Calculated properties

1. Ca3HfPd4 in No. 123, Ti at the Hf position, 1 in 4: PBEsol substitution energy E_sub 0.52 eV
2. Rh2NiAl3 in No. 123, neutral Al vacancy (14-fold site), 24-atom cell: HSE06 electronic density of states near the Fermi level (within about 0.4 eV) 0.217 states/eV per atom
3. Sc6RuCo in No. 139, neutral Sc vacancy (4-fold site), 32-atom cell: PBEsol (remark: doubtful) total magnetic moment per cell 2.099 Bohr magnetons
4. ordered Sn0.375Si0.125Ge0.5 in No. 8, neutral Ge vacancy (site 8 of 8), 48-atom cell, from the pure elements: r²SCAN+SOC (remark: doubtful: it includes the strain energy of another functional's geometry) E_form 2.02 eV
5. Pd5AgAu2 in Cmmm: PET-MAD-S 1.6 (machine-learned potential) V/N 15.9 Å3/atom
6. Ti2Pt3 in No. 63, (001) facet, 4.6 Å film: r2SCAN nearest-neighbor distance averaged over all atoms 2.518 Å, height difference between the highest and lowest nuclei in the film 2.327 Å, min. internuclear distance 2.500 Å
7. ZrMo2SiC4 in No. 156, (11-20) facet, 8.5 Å film: HSE06 electronic density of states near the Fermi level (within about 0.2 eV) 0.229 states/eV per atom
8. Sc3In2Al in No. 123, Ge at the In position, 1 in 8: r2SCAN unit-cell parameter a 3.153 Å, lattice constant c 12.64 Å, average nearest-neighbor distance at the 12-coordinate dopant site 3.084 Å, change in average atomic volume -1.540 %
9. CsKSb3 in No. 69, Sr at the K position, 1 in 6: HSE06 (remark: doubtful: it includes the strain energy of another functional's geometry) substitution energy E_sub -0.72 eV
10. YNb2B6 in P6/mmm, (10-10) surface, 9.4 Å film: PBEsol+DMFT maximum PM-phase persistent d-shell moment 0.067 Bohr magnetons, max. d-shell μ_inst 1.694 Bohr magnetons, m*/m_band 1.048
11. ordered SrAuP0.5As0.5 in No. 187, (11-20) facet, 6.6 Å film: r2SCAN conduction band minimum below the vacuum level 3.88 eV
12. lithium zinc orthogermanate in No. 31, (110) facet, 8.2 Å film: rigid-ion Morse (force field) surface energy 0.92 J/m^2
13. Mg3Sc4Ru in No. 123, (110) facet, 6.8 Å film: BEEF-vdW computed band gap Eg 0.00 eV
14. ordered Cd0.5Hg0.5S in No. 156, (11-20) facet, 6.2 Å film: PBEsol conduction band minimum below the vacuum level 4.26 eV
15. ordered CaBiO2I0.25Br0.5Cl0.25 in No. 1: r2SCAN direction-averaged hole mass mh (harmonic mean) 2.147 m0
16. cadmium carbodiimide in No. 166, Ge at the N position, 6.25% Ge: PBEsol (remark: doubtful) total magnetic moment per cell 0.375 Bohr magnetons, largest on-site spin moment 0.029 Bohr magnetons
17. ordered Mg0.125Cd0.875Te in No. 42, As at the Te position (site 1 of 4), 1 in 24: r2SCAN unit-cell parameter a 9.233 Å, lattice constant b 18.41 Å, lattice constant c 13.07 Å, average nearest-neighbor distance at the 4-coordinate dopant site 2.595 Å, change in average atomic volume -0.990 %
18. AlB2-type NbB2 in P6/mmm, Fe substituting for Nb, 1 in 8: r2SCAN substitution energy E_sub 2.36 eV
19. ordered AgGa0.5Al0.5Se2 in No. 82, Sn at the Al position, 1 in 4: r2SCAN unit-cell parameter a 6.024 Å, lattice constant c 11.18 Å, average nearest-neighbor distance at the 4-coordinate dopant site 2.690 Å, change in average atomic volume 2.607 %
20. ordered Sn0.5Ge0.5Bi2Te4, 2D form: HSE06 ionization potential 5.20 eV
21. indium sulphide in No. 55, 2D form, 1 layer: HSE06+D3(BJ) conduction band minimum below the vacuum level 4.10 eV
22. ScTlIn2Cl6 in R3, Zn substituting for Tl, 1 in 4: DD-r²SCANH (remark: doubtful) computed largest energy gap near the Fermi level 2.162 eV
23. Mg4Pt5Cu in No. 123, (110) facet, 8.3 Å film: PBEsol surface energy 1.69 J/m^2
24. aluminium diboride, slab model of the (11-20) surface, about 8 Å thick, with Zr for the outermost Al: PBEsol electronic density of states near the Fermi level (within about 0.2 eV) 0.364 states/eV per atom
25. LaRuFeP2 in No. 119, (100) facet, 7.8 Å film: PBEsol computed band gap Eg 0.00 eV
26. EuOF in R-3m, (0001) surface, 12.8 Å film: PET-OMat-S (machine-learned potential) surface energy 0.79 J/m^2
27. Mg2IrSi2 in No. 127, neutral Si-on-Mg antisite defect, 40-atom cell, from the pure elements: r2SCAN (remark: doubtful: it includes the strain energy of another functional's geometry) E_form 1.31 eV
28. Cr3Si-type Nb3Rh, Sn at the Nb position, 1 in 24: r2SCAN electronic density of states near the Fermi level (within about 0.4 eV) 0.782 states/eV per atom
29. YbZnPb in No. 186: MACE-MPA-0 (machine-learned potential) E_form -0.43 eV atom⁻¹
30. AgF2H in No. 166, (11-20) facet, 3.7 Å film: PBEsol ionization potential 6.43 eV
31. LaNiCuSi2 in I-4m2, (100) surface, 8.2 Å film: r²SCAN+SOC surface energy 1.56 J/m^2
32. IrBiS in No. 29, (100) facet, 12.3 Å film: rVV10 ionization potential 4.73 eV